Calculated properties

With r2SCAN meta-GGA, we obtain for Zr2CSb (R-3m) an average volume of zirconium atoms by Bader partitioning of 14.0 Å³, an average volume of carbon atoms by Bader partitioning of 15.6 Å³ and an average volume of antimony atoms by Bader partitioning of 29.6 Å³. Calculations on Ca7Pt2Ag2 (Imm2, no. 44) with r2SCAN meta-GGA yield an average volume of calcium atoms by Bader partitioning of 16.7 Å³, an average volume of platinum atoms by Bader partitioning of 48.5 Å³ and an average volume of silver atoms by Bader partitioning of 47.0 Å³. With r2SCAN meta-GGA, we obtain for Pb2CdUO6 (P21/c, no. 14) an average volume of lead atoms by Bader partitioning of 21.3 Å³, an average volume of cadmium atoms by Bader partitioning of 14.5 Å³, an average volume of uranium atoms by Bader partitioning of 14.0 Å³ and an average volume of oxygen atoms by Bader partitioning of 13.8 Å³. Calculations on Nb2Fe3Ir (R-3m, no. 166) with r2SCAN meta-GGA yield an average volume of niobium atoms by Bader partitioning of 14.7 Å³, an average volume of iron atoms by Bader partitioning of 12.2 Å³ and an average volume of iridium atoms by Bader partitioning of 20.0 Å³. Calculations on CaPdZnGa (R3m, no. 160) with r2SCAN meta-GGA yield an average volume of calcium atoms by Bader partitioning of 15.2 Å³, an average volume of palladium atoms by Bader partitioning of 25.5 Å³, an average volume of zinc atoms by Bader partitioning of 21.4 Å³ and an average volume of gallium atoms by Bader partitioning of 20.7 Å³. Calculations on In5Sn (C2/m, no. 12) with r2SCAN meta-GGA yield an average volume of indium atoms by Bader partitioning of 26.6 Å³ and an average volume of tin atoms by Bader partitioning of 29.3 Å³. With r²SCAN+rVV10, we obtain for LaPaTe4 (P21/m) an average volume of lanthanum atoms by Bader partitioning of 22.9 Å³, an average volume of protactinium atoms by Bader partitioning of 22.7 Å³ and an average volume of tellurium atoms by Bader partitioning of 37.1 Å³. With r²SCAN+U, we obtain for CrSnTaO6 (P-31c, no. 163) an average volume of chromium atoms by Bader partitioning of 8.2 Å³, an average volume of tin atoms by Bader partitioning of 9.8 Å³, an average volume of tantalum atoms by Bader partitioning of 8.9 Å³ and an average volume of oxygen atoms by Bader partitioning of 12.2 Å³. Calculations on benzonitrile (C7H5N) (C2/c, no. 15) with r²SCAN+rVV10 yield an average volume of carbon atoms by Bader partitioning of 11.9 Å³, an average volume of hydrogen atoms by Bader partitioning of 5.9 Å³ and an average volume of nitrogen atoms by Bader partitioning of 16.1 Å³. Calculations on La3Rh3Ga8 (Immm, no. 71) with r2SCAN meta-GGA yield an average volume of lanthanum atoms by Bader partitioning of 21.4 Å³, an average volume of rhodium atoms by Bader partitioning of 19.9 Å³ and an average volume of gallium atoms by Bader partitioning of 18.2 Å³. With r2SCAN meta-GGA, we obtain for Dy2Mn3Si5 (P4/mnc, no. 128) an average volume of dysprosium atoms by Bader partitioning of 15.5 Å³, an average volume of manganese atoms by Bader partitioning of 12.3 Å³ and an average volume of silicon atoms by Bader partitioning of 17.3 Å³. Calculations on Y3TaO7 (P-1, no. 2) with r2SCAN meta-GGA yield an average volume of yttrium atoms by Bader partitioning of 12.5 Å³, an average volume of tantalum atoms by Bader partitioning of 9.0 Å³ and an average volume of oxygen atoms by Bader partitioning of 14.2 Å³. With r²SCAN+U+rVV10, we obtain for MgV2Br6 (C2/m, no. 12) an average volume of magnesium atoms by Bader partitioning of 5.8 Å³, an average volume of vanadium atoms by Bader partitioning of 12.1 Å³ and an average volume of bromine atoms by Bader partitioning of 33.8 Å³. Calculations on AgZn (Cm, no. 8) with r2SCAN meta-GGA yield an average volume of silver atoms by Bader partitioning of 17.6 Å³ and an average volume of zinc atoms by Bader partitioning of 13.5 Å³. With r2SCAN meta-GGA, we obtain for SrNi4Sn6 (I-42m, no. 121) an average volume of strontium atoms by Bader partitioning of 18.2 Å³, an average volume of nickel atoms by Bader partitioning of 14.4 Å³ and an average volume of tin atoms by Bader partitioning of 23.9 Å³. With r2SCAN meta-GGA, we obtain for Mg3Ga4Al4 (Immm, no. 71) an average volume of magnesium atoms by Bader partitioning of 7.4 Å³, an average volume of gallium atoms by Bader partitioning of 32.6 Å³ and an average volume of aluminum atoms by Bader partitioning of 12.8 Å³.